Simulation summary

the aqueous cleavage of the Si-Si bond of SiF3-SiF3 (a cluster model of silicon) by HF, 3 further explicit waters, etchant at 1 mol/L, associative path / ωB97M-V/SMD//B3LYP-D4 (remark: this method missed its lab check) / E_el(reactant complex) − E_el(separated reactants) -59.8 kJ mol⁻¹ / E_elec rel. to isolated reactants (TS1, Si-F formation/H transfer) -57.8 kJ mol⁻¹ / E_el(INT1, adduct) − E_el(separated reactants) -94.6 kJ mol⁻¹ / electronic energy of the second intermediate (bond cleaved, new group on the central atom) relative to the separated reactants -38.6 kJ mol⁻¹ / apparent electronic barrier of the third transition state from the separated reactants, Si-O forms and H transfer -37.0 kJ mol⁻¹ / electronic energy ΔE of the product complex referenced to the free reactants -198.8 kJ mol⁻¹
Si–O bond cleavage of Si(OH)₃–OSi(CH₃)₃ by the F⁻ anion in aqueous solution (cluster model of a silylated oxide or low-k dielectric film), 3 additional explicit water molecules, 1 M etchant, associative mechanism / ωB97M-V/SMD//B3LYP-D4 (remark: this method missed its lab check) / E_el(reactant complex) − E_el(separated reactants) -61.6 kJ mol⁻¹ / electronic energy of transition state 1 (silicon–fluorine bond formation) referenced to the infinitely separated reactants -30.6 kJ mol⁻¹ / E_el(adduct intermediate) − E_el(separated reactants) -51.0 kJ mol⁻¹ / TS2 electronic energy (Si-O bond breaks, vs. free reactants) -6.7 kJ mol⁻¹ / electronic energy ΔE of the product complex referenced to the free reactants -38.1 kJ mol⁻¹